trigonal Al2Si2P3Br3 in P31m, trigonal, ultrathin sheet, 1-layer | LDA (remark: doubtful) | CBM depth below vacuum 4.00 eV